First-principles data

HfZrO₄ (P2₁), Rh-for-Hf substitution, an ordered alloy by HSE06 -> zero-phonon transition energy for hole capture by the q = -2 defect 3.60 eV, relaxation energy E_rel (hole capture, initial charge -2) 1.41 eV, mean energy of the phonons coupled to hole capture by a centre of charge -2 53 meV, lower-bound Huang-Rhys factor for capture of a hole by the defect with charge -2 26.7, classical barrier for nonradiative hole capture in charge state -2 0.85 eV, PL peak position for radiative hole capture by the -2 charge state 2.19 eV
proton dissociation step [Co(C₂H₈N₂)(H₂O)₄]^3+ <=> [Co(C₂H₈N₂)(OH)(H₂O)₃]^2+ + H^+ in water, ligand, in any protonation state: ethylenediamine by ωB97M-V/SMD//B3LYP-D4 with 12 explicit outer waters plus a DLPNO-CCSD(T) correction found without them (remark: the same calculation in ωB97M-V/SMD missed its lab check; the method's mean absolute error on like measurements is 1.9 log units) -> ionisation constant pKa at 25 °C 2.1
amorphous phase of In-Ga-Zn-O with 4:1:1 cation stoichiometry, O atom (bonded to 3 In and 1 Zn; 3.33 Å from the defect) at an O vacancy holding two H (charge +2; as one H on metal and a hydroxyl; the missing O was bonded to 3 In; nearest metals In at 2.1 Å, In at 2.1 Å, In at 2.2 Å, In at 3.0 Å and In at 3.5 Å) by r²SCAN (remark: not checked against measurements; a learned potential made the glass; the structure isn't a minimum in HSE06; without the cell's charged background, about 0.2 eV higher per unit of positive charge; with the core hole its sign may differ) -> initial-state contribution to the O 1s binding energy shift from the average over O atoms in the defect-free film 0.37 eV, change in the atom's initial-state O 1s binding energy on introducing the defect 0.08 eV
HfO₂, tetragonal, S.G. P42/nmc, cation sites 6.25% Sc and 6.25% V, stress-free, one quasi-random Hf28Sc2V2O64 cell by r2SCAN+rVV10 (remark: the tetragonal cell is distorted, and is tetragonal only on average) -> CN_eff(Sc) 6.4, average bond length of Sc 2.163 Å, CN_eff(Hf) 6.5, average bond length of Hf 2.127 Å, CN_eff(V) 4.0, average bond length of V 1.747 Å
gas-phase conversion of AlH₂(C₂H₅) to AlH₃ via protonolysis by H₂ with release of C₂H₆ by ωB97M-V//ωB97X-D3(BJ) (remark: this method missed its lab check on activation energies) -> enthalpy barrier at 298 K with respect to the free reactants on the singlet potential energy surface 102.4 kJ mol⁻¹
Al(CH₃)₃* dissociation to Al(CH₃)₂* and CH₃* on the Al-terminated Al₃Ti(110) surface at a precoverage of 15.0 F nm⁻², 1.4 nm² cell by harmonic transition-state theory on r2SCAN+rVV10//rev-vdW-DF2 (remark: the same calculation in rev-vdW-DF2 missed its lab check on clean surfaces' barriers; the layer has a lower arrangement that the search missed; the saddle has no imaginary mode on a rigid slab; the surface itself rearranges; may include a further rebuilding of the surface; any barrier to entering the layer is left out; the saddle is mainly another motion than the bond's breaking) -> log10 of the reactive sticking coefficient at 300 °C, neglecting site blocking by the layer -3.4
zinc-blende BP (F4̄3m), Sc-for-B substitution, with the pure elements as reservoirs by rev-vdW-DF2 with HSE06 band edges (remark: not converged with the cell's size; not checked against measurements) -> defect formation enthalpy with the Fermi energy at midgap 3.72 eV, q minimizing the formation energy E_f(q) at EF = Eg/2 above the VBM 0.00 e
gaseous SnH3(NEt2), name: (diethylamido)trihydridotin by binary-encounter-Bethe (BEB) theory on G0W0 levels//ωB97X-D3(BJ) (remark: not checked against measurements) -> electron-impact TICS at 70 eV 19.7 Å², electron-impact TICS at 100 eV 18.9 Å², electron-impact TICS at 200 eV 14.6 Å², electron-impact TICS at 500 eV 8.37 Å², electron-impact TICS at 1000 eV 5.02 Å²
cubic AlAs, Sc-for-Al substitution, charge 0 by r²SCAN (remark: such values missed their lab check; one k-point can split like atoms by about 0.3 eV) -> ΔEB(As 3d) relative to the perfect crystal (initial state, mean of 4 atoms 2.6 Å from the defect centre) -0.24 eV, ΔEB(As 3d) relative to the perfect crystal (initial state, mean of 4 atoms 4.7 Å from the defect centre) 0.02 eV
non-crystalline Ga-Zn oxide of metal composition Ga:Zn = 2:1, Zn atom (bonded to 4 O; 3.57 Å from the defect) at an O vacancy holding one H (charge -1; as H on metal; the missing O was bonded to 3 Ga; nearest metals Ga at 1.5 Å, Ga at 1.7 Å, Ga at 2.1 Å, Zn at 3.6 Å and Ga at 3.6 Å) by r²SCAN (remark: not checked against measurements; a learned potential made the glass; metals trap two of the electrons; without the cell's charged background, about 0.2 eV higher per unit of positive charge; with the core hole its sign may differ) -> initial-state contribution to the Zn 1s binding energy shift from the average over Zn atoms in the defect-free film 0.10 eV, change in the atom's initial-state Zn 1s binding energy on introducing the defect -0.12 eV
a 2-atom Ir cluster on hydroxylated monoclinic HfO2(-111), with 2.3 terminal OH and 2.3 bridging OH per nm², lowest form found, including any reaction with the surface by r2SCAN+rVV10 (remark: this method missed its lab check; it reacts with the surface, and a lower structure may well be missing) -> binding energy per atom relative to isolated adatoms (positive = bound) 0.31 eV, energy per atom relative to the bulk metal 3.08 eV
the gas-phase dissociative electron attachment e⁻ + PtCl2(tmeda) → PtCl(tmeda) + Cl⁻, tmeda: tetramethylethylenediamine by B2GP-PLYP-D3(BJ)//ωB97X-D3(BJ) (remark: not checked against measurements) -> thermochemical threshold at 0 K 0.55 eV
BCl3 adsorbed on Rh(100) by rev-vdW-DF2 (remark: this method missed its lab check) -> ΔE_ads (negative for stable adsorption) -1.62 eV, formation energy relative to HCl(g), BH₃(g) and H₂(g) -4.04 eV
rhombohedral LaAlO3 (R-3c), N on O's site next to a vacancy of O, charge +3, atom: N with 1 O at 1.64 Å, 2 Al at 1.87 to 2.21 Å and 4 La at 2.61 to 3.00 Å, part of the defect by HSE06 ΔSCF on r2SCAN geometries (remark: such values missed their lab check) -> N 1s BE shift referenced to the nitrogen-on-oxygen defect with charge -1 3.99 eV
non-crystalline ZrSiO₄, reaction Si-O + H2 → Si-H + H-O of one molecule with one Si-O bond, at one 1.65 Å bond picked as typical, with the attacked Si bonded to 4 O, and the leaving O to 1 Si and 2 Zr at angles of 98° and 139° to the bond by transition-state theory on r2SCAN+rVV10 (remark: not checked against measurements; a learned potential made the glass; may be several orders of magnitude too high; the search is unsure in glasses with a metal; the attacked bond doesn't fully break; no tunnelling or back reaction) -> log10 of the reaction rate per bond in s⁻¹ at 25 °C, in equilibrium with the gas at 1 bar -36.6
cyclic CH(SiCl)CHCHCHCH adsorbed on the Si-terminated HfSi(210) surface (lattice parameters b < c < a) by rev-vdW-DF2 -> adsorbate net charge from Bader charge analysis -0.64 e, change in work function due to adsorption of one adsorbate per 1.07 nm² -0.26 eV, ω_max of the adsorbate (harmonic) 3134 cm⁻¹
gas-phase electron-impact dissociative ionization FeI₂(CO)₂ + e⁻ → I⁺ + FeI(CO)₂ + 2e⁻ by CCSD(T)//ωB97X-D3(BJ) (remark: not checked against measurements; includes a large, rough spin-orbit shift; a ground state's spin is unsure) -> thermochemical threshold at 0 K 12.39 eV
wurtzite ZnO, N-for-O substitution, charge +1, 2 unpaired electrons, no free-carrier scattering, 1e20 defects/cm³, 300 K, relaxation-time approximation by r2SCAN + T-matrix and Boltzmann transport (remark: this method missed its lab check on dopants that give free carriers; the defect's scattering is probably a little low; leaves out scattering by the defect's spin or reorientation; sensitive to a small gap between the defect's levels) -> frequency below which phonons carry 50% of the heat 2.3 THz, phonon mean free path Λ corresponding to a normalized cumulative thermal conductivity of 50% 68 nm
gaseous OsOCl2, name: dichlorooxoosmium by binary-encounter-Bethe (BEB) theory on G0W0 levels//ωB97X-D3(BJ) (remark: not checked against measurements) -> peak electron-impact TICS 13.6 Å², electron energy E_max at peak ionization cross section 74 eV
amorphous InGaZnO₄ slab, bare before 7.7 HF per nm² were added, recoil ejection of InF from the surface, kick along the outward normal to the group InF as a whole, which has 3 In-O and 2 In-F bonds to the surface and whose In lies 1.80 Å below the highest atom, 1.16 nm² cell at 0 K, one trajectory after a recoil of 8.361 eV, the departing fragment being the kicked atoms with any ligands that hung on them, less any that have broken away by r2SCAN molecular dynamics (remark: may be off, as the trajectory didn't conserve energy well; a learned potential made the glass) -> spin moment integrated in the departing fragment's atomic spheres at 238.3 fs 0.00 Bohr magnetons, spin moment integrated in the departing fragment's atomic spheres at 301.3 fs 0.00 Bohr magnetons, spin moment integrated in the departing fragment's atomic spheres at 395.8 fs 0.00 Bohr magnetons
NH₂/NH-terminated β-Si₃N₄(0001) (6.0 and 6.0 nm⁻², respectively), reaction N-W(NtBu)2(NMe2)* + N2H4 → N-W(NtBu)2(NHNH2)* + HNMe2 (co-reactant's ligand exchange; following N-H* + W(NtBu)2(NMe2)2 → N-W(NtBu)2(NMe2)* + HNMe2; the grafted W is bonded to one NH of the surface), 1.50 nm² cell by rev-vdW-DF2//r2SCAN+rVV10 (remark: not checked against measurements) -> reactant Ead (negative for exothermic adsorption) -0.48 eV, energy of the separated products relative to the separated reactants 0.07 eV, overall reaction energy at the most favourable site found (isolated reactants → isolated products) -0.04 eV, reaction energy from isolated reactants to adsorbed products (before desorption) -0.24 eV, ΔE_des (gaseous product) 0.31 eV
gas-phase reaction Ti(vinyl)(OMe)3 → Ti(OMe)3 + vinyl by a collision-limit estimate on CCSD(T)//PBE0-D3(BJ) (remark: not checked against measurements) -> upper-bound log10 k(p→∞) at 200 °C, with k in s⁻¹ -11.1, upper-bound log10 k(p→∞) at 300 °C, with k in s⁻¹ -5.7, upper-bound log10 k(p→∞) at 400 °C, with k in s⁻¹ -2.0
Ga-doped rutile TiO₂ with 1 Ga replacing Ti and 1 interstitial Li per 16 formula units, lowest arrangement found, stress-free, space group Cm, the ideal rutile cell's axes a ≤ b, single domain at 0 K and fixed strain by LDA (remark: the same calculation in r2SCAN+rVV10 missed its lab check; the rutile cell can't hold a distortion that may lower it; undoped rutile TiO2 comes out much too soft) -> smallest eigenvalue of the static dielectric tensor 79.6, second-largest eigenvalue of the total (electronic + ionic) dielectric tensor 95.9, largest eigenvalue of the static dielectric tensor 137
SiO2 on Si0.75Ge0.25(001) strained to Si, Si dangling bond (backed by two Si and one Ge, a centre of the Pb family) near the interface, 0.9 Å into the Si0.75Ge0.25 from interface 1, total charge 0, reaction: Si-H + NH3 → Si-NH2 + H2 by HISS (remark: one path at one site in one model; not checked against measurements) -> reactant-state energy measured from the neutral passivated site and a gas-phase NH₃ molecule at infinite separation 0.12 eV, transition state (TS) energy with the non-interacting neutral passivated defect and NH₃ gas molecule as the reference 1.66 eV, E_final − [E(isolated neutral passivated site) + E(NH₃, gas)] 0.26 eV